compound, system, theory, remark, result
"aminated monoclinic HfO2(001), with 3.8 bridging NH2 and 3.8 bridging OH per nm²", "reaction O-H* + MoOCl4 → O-MoOCl3* + HCl, 1.06 nm² cell, gas at 10 Pa", transition-state theory on optB88-vdW//r2SCAN+rVV10, "r2SCAN+rVV10 missed its lab check on sticking probabilities; a higher saddle may lie on the way; an unconfirmed saddle; from a constrained structure, not a true saddle; the slab has a lower form; with estimated vibrations", "log10 of the net rate per site in s⁻¹, ignoring competing reactions (150 °C) 4.2; log10 of the net rate per site in s⁻¹, ignoring competing reactions (250 °C) 4.1; log10 of the net rate per site in s⁻¹, ignoring competing reactions (350 °C) 4.0; log10 of the net rate per site in s⁻¹, ignoring competing reactions (450 °C) 3.9"
bare Cu(111), "reaction Ru(EtCp)2 → Ru(EtCp)* + EtCp* (Ru(EtCp)2 = bis(ethylcyclopentadienyl)ruthenium) at a full inhibitor layer of butanoic acid (bound by nPrCOOH → C4H7O2* + ½ H2; 6.1 per nm²), less one molecule per cell,, 1.48 nm² cell, gas at 10 Pa", transition-state theory on optB88-vdW//r2SCAN+rVV10, "not checked against measurements; a surface atom is drawn up, over an unknown barrier; from a constrained structure, not a true saddle; the final products' energy is unknown; the inhibitors move aside, over an unknown barrier; with estimated vibrations", "log10 of the net rate per site in s⁻¹, ignoring competing reactions (150 °C) -41.8; log10 of the net rate per site in s⁻¹, ignoring competing reactions (250 °C) -33.9; log10 of the net rate per site in s⁻¹, ignoring competing reactions (350 °C) -28.5"
"Cl- and NH-capped β-Si₃N₄(0001) (6.0 and 6.0 sites/nm², respectively)", "reaction MoCl5 → MoCl4(Cl)* + Cl* (in which the surface's Si-Cl bond parts, with what it took from the surface in brackets), 10 Pa gas pressure, 1.50 nm² cell", transition-state theory on rev-vdW-DF2//r2SCAN+rVV10, this method missed its lab check on sticking probabilities, "log10 of the net rate per site in s⁻¹, ignoring competing reactions (150 °C) -18.3; log10 of the net rate per site in s⁻¹, ignoring competing reactions (250 °C) -15.0; log10 of the net rate per site in s⁻¹, ignoring competing reactions (350 °C) -12.7; log10 of the net rate per site in s⁻¹, ignoring competing reactions (450 °C) -11.3"
"amorphous MoO3 with 4.1 OH per nm² (a model of molybdenum's native oxide), carrying the product of O-H* + MoCl5 → O-MoCl4* + HCl (with that O pulled off the surface)", "reaction MoOCl4* + H2 → MoHCl4(OH)*, 10 Pa gas pressure, 1.46 nm² cell", transition-state theory on HSE06-D3(BJ)//r2SCAN+rVV10, "not checked against measurements; from a constrained structure, not a true saddle; one patch of a glass that a learned potential made; the precursor's own reaction is doubtful; the product can fall back, so it assumes a further step that takes 1 s; with estimated vibrations", "log10 of the net rate per site in s⁻¹, ignoring competing reactions (150 °C) -22.7; log10 of the net rate per site in s⁻¹, ignoring competing reactions (250 °C) -18.7; log10 of the net rate per site in s⁻¹, ignoring competing reactions (350 °C) -17.3; log10 of the net rate per site in s⁻¹, ignoring competing reactions (450 °C) -16.3"
bare W(110), "reaction [C6H5N]H* + LaCp3 → [C6H5N]La(C5H5)2* + CpH (LaCp3 = tris(cyclopentadienyl)lanthanum) at a full inhibitor layer of aniline (bound by aniline → C6H6N* + ½ H2; 2.7 per nm²), 1.48 nm² cell, gas at 10 Pa", transition-state theory on rev-vdW-DF2//r2SCAN+rVV10, not checked against measurements; with estimated vibrations, "log10 of the net rate per site in s⁻¹, ignoring competing reactions (150 °C) -7.0; log10 of the net rate per site in s⁻¹, ignoring competing reactions (250 °C) -6.2; log10 of the net rate per site in s⁻¹, ignoring competing reactions (350 °C) -5.6"
bare (100) face of TiN, "reaction Ru(chd)(CO)3 → Ru(chd)(CO)2* + CO* (Ru(chd)(CO)3 = tricarbonyl(1,3-cyclohexadiene)ruthenium) at a full inhibitor layer of aniline (bound by aniline → C6H6N* + ½ H2; 4.5 per nm²), less one molecule per cell,, 10 Pa gas pressure, 1.78 nm² cell", transition-state theory on rev-vdW-DF2//r2SCAN+rVV10, "not checked against measurements; a higher saddle may lie on the way; no saddle was found; the product can fall back, so it assumes a further step that takes 1 s; the products lie above the transition state; with estimated vibrations", "log10 of the net rate per site in s⁻¹, ignoring competing reactions (150 °C) -20.0; log10 of the net rate per site in s⁻¹, ignoring competing reactions (250 °C) -19.1; log10 of the net rate per site in s⁻¹, ignoring competing reactions (350 °C) -18.5"
a-SiO₂ with a surface OH coverage of 4.1 per nm², "reaction O-H* + Ru(EtCp)2 → O-Ru(EtCp)* + EtCpH (Ru(EtCp)2 = bis(ethylcyclopentadienyl)ruthenium) at a full inhibitor layer of butanoic acid (bound by nPrCOOH + OH* → C4H7O2* + H2O; 3.4 per nm²), less one molecule per cell,, 10 Pa gas pressure, 1.45 nm² cell", transition-state theory on optB88-vdW//r2SCAN+rVV10, not checked against measurements; an unconfirmed saddle; one patch of a glass that a learned potential made; the separated products may be too high; the slab has a lower form; with estimated vibrations, "log10 of the net rate per site in s⁻¹, ignoring competing reactions (150 °C) -12.6; log10 of the net rate per site in s⁻¹, ignoring competing reactions (250 °C) -10.8"
hydroxylated (0001) surface of wurtzite ZnO with 5.6 bridging OH groups per nm², "reaction Ru(EtCp)2 → Ru(EtCp)* + EtCp* (Ru(EtCp)2 = bis(ethylcyclopentadienyl)ruthenium) at a full inhibitor layer of (dimethylamino)trimethylsilane (bound by SiMe3(NMe2) + H* → SiC3H9* + C2H7N; 2.8 per nm²), 10 Pa gas pressure, 1.44 nm² cell", transition-state theory on HSE06-D3(BJ)//r2SCAN+rVV10, "not checked against measurements; from a constrained structure, not a true saddle; other bonds change too; the final products' energy is unknown; the polar slab has an unscreened field; with estimated vibrations", "log10 of the net rate per site in s⁻¹, ignoring competing reactions (150 °C) -64.8; log10 of the net rate per site in s⁻¹, ignoring competing reactions (250 °C) -52.6; log10 of the net rate per site in s⁻¹, ignoring competing reactions (350 °C) -44.2"
"disordered RuO2 layer on Ru(0001), with 3.8 OH per nm² (a model of ruthenium's native oxide)", "reaction Ru(EtCp)2 → C14H17Ru* + H* (by C-H scission, and then H2O leaves to the gas; Ru(EtCp)2 = bis(ethylcyclopentadienyl)ruthenium) at a full inhibitor layer of pyridine (bound by pyridine → pyridine*; 1.9 per nm²), less one molecule per cell,, 1.57 nm² cell, gas at 10 Pa", transition-state theory on r2SCAN+rVV10, not checked against measurements; a higher saddle may lie on the way; an unconfirmed saddle; one patch of a glass that a learned potential made; with estimated vibrations, "log10 of the net rate per site in s⁻¹, ignoring competing reactions (150 °C) -4.4; log10 of the net rate per site in s⁻¹, ignoring competing reactions (250 °C) -2.5; log10 of the net rate per site in s⁻¹, ignoring competing reactions (350 °C) -2.3"
"Pt (111), bare", "reaction MoCl5 → MoCl4* + Cl* at a full inhibitor layer of pyridine (bound by pyridine → C5H4N* + ½ H2; 4.2 per nm²), 10 Pa gas pressure, 1.67 nm² cell", transition-state theory on rev-vdW-DF2//r2SCAN+rVV10, "not checked against measurements; a product has no bond to the surface, and might desorb; each molecule is taken to wait as the bound ion; the adsorbed precursor is ionized, so this holds only at about one per cell; the product can fall back, so it assumes a further step that takes 1 s; with estimated vibrations", "log10 of the net rate per site in s⁻¹, ignoring competing reactions (250 °C) -8.9; log10 of the net rate per site in s⁻¹, ignoring competing reactions (400 °C) -7.3; log10 of the net rate per site in s⁻¹, ignoring competing reactions (550 °C) -8.2"
"Mo (110), bare", "reaction MoF6 → MoF4* + F* + F* at a full inhibitor layer of bis(dimethylamino)dimethylsilane (bound by SiMe2(NMe2)2 → SiC6H17N2* + ½ H2; 2.0 per nm²), less one molecule per cell,, 10 Pa gas pressure, 1.54 nm² cell", transition-state theory on optB88-vdW//r2SCAN+rVV10, not checked against measurements; an upper limit; with estimated vibrations, "log10 of the net rate per site in s⁻¹, ignoring competing reactions (250 °C) 4.2; log10 of the net rate per site in s⁻¹, ignoring competing reactions (400 °C) 4.1; log10 of the net rate per site in s⁻¹, ignoring competing reactions (550 °C) 4.1"
ruthenium (0001) with 100% of its fcc hollows filled by adsorbed H, "reaction Hf(NMe2)4 → Hf(NMe2)3* + NMe2* (Hf(NMe2)4 = tetrakis(dimethylamido)hafnium), 10 Pa gas pressure, 1.01 nm² cell", transition-state theory on optB88-vdW//r2SCAN+rVV10, "r2SCAN+rVV10 missed its lab check on sticking probabilities; a structure isn't fully relaxed; another reaction may be faster; crowded by its periodic images; from a constrained structure, not a true saddle; the product can fall back, so it assumes a further step that takes 1 s; with estimated vibrations", "log10 of the net rate per site in s⁻¹, ignoring competing reactions (150 °C) -11.4; log10 of the net rate per site in s⁻¹, ignoring competing reactions (250 °C) -12.5; log10 of the net rate per site in s⁻¹, ignoring competing reactions (350 °C) -13.2; log10 of the net rate per site in s⁻¹, ignoring competing reactions (450 °C) -13.7"
"La₂O₃(0001) (hexagonal, hydroxylated, 10.0 OH/nm²)", "reaction [C6H6N]* + HfCl4 → Cl* + [C6H6N]HfCl3 at a full inhibitor layer of aniline (bound by aniline + OH* → C6H6N* + H2O; 3.3 per nm²), 10 Pa gas pressure, 1.20 nm² cell", transition-state theory on rev-vdW-DF2//r2SCAN+rVV10, "not checked against measurements; from a constrained structure, not a true saddle; in the adsorbed product the ligand only bridges to the surface; other bonds change too; the constraint may raise the top; the products lie above the transition state; the slab has a lower form; the surface has many forms, and lower ones may exist; with estimated vibrations", "log10 of the net rate per site in s⁻¹, ignoring competing reactions (150 °C) -1.5; log10 of the net rate per site in s⁻¹, ignoring competing reactions (250 °C) -1.7; log10 of the net rate per site in s⁻¹, ignoring competing reactions (350 °C) -1.7"
"Ge(100)-(2×1), with one H on each dimer atom", "reaction Ru(tmm)(CO)3 → Ru(tmm)(CO)2* + CO (Ru(tmm)(CO)3 = tricarbonyl(trimethylenemethane)ruthenium), 1.28 nm² cell, gas at 10 Pa", transition-state theory on optB88-vdW//r2SCAN+rVV10, r2SCAN+rVV10 missed its lab check on sticking probabilities; with estimated vibrations, "log10 of the net rate per site in s⁻¹, ignoring competing reactions (150 °C) -11.4; log10 of the net rate per site in s⁻¹, ignoring competing reactions (250 °C) -9.1; log10 of the net rate per site in s⁻¹, ignoring competing reactions (350 °C) -7.5; log10 of the net rate per site in s⁻¹, ignoring competing reactions (450 °C) -6.3"
clean CoSi₂(111) terminated by a Si-Co-Si trilayer, "reaction MoCl5 → MoCl4* + Cl* at a full inhibitor layer of aniline (bound by aniline → C6H6N* + H*; 3.6 per nm²), less one molecule per cell,, 10 Pa gas pressure, 1.10 nm² cell", transition-state theory on r2SCAN+rVV10, "not checked against measurements; from a constrained structure, not a true saddle; with estimated vibrations", "log10 of the net rate per site in s⁻¹, ignoring competing reactions (250 °C) 4.1; log10 of the net rate per site in s⁻¹, ignoring competing reactions (400 °C) 4.1; log10 of the net rate per site in s⁻¹, ignoring competing reactions (550 °C) 4.0"
a-Al₂O₃ with a surface OH coverage of 7.2 per nm², "reaction O-H* + SiH2Cl2 → O-SiH2Cl* + HCl, 10 Pa gas pressure, 1.11 nm² cell", transition-state theory on rev-vdW-DF2//r2SCAN+rVV10, "this method missed its lab check on sticking probabilities; a lower path may exist; an adduct forms first, over the path's highest saddle; includes a surface proton's move; one patch of a glass that a learned potential made; other bonds change too; the saddle covers only part of the step; the slab has a lower form", "log10 of the net rate per site in s⁻¹, ignoring competing reactions (150 °C) 2.1; log10 of the net rate per site in s⁻¹, ignoring competing reactions (250 °C) 1.6; log10 of the net rate per site in s⁻¹, ignoring competing reactions (350 °C) 1.3; log10 of the net rate per site in s⁻¹, ignoring competing reactions (450 °C) 1.1"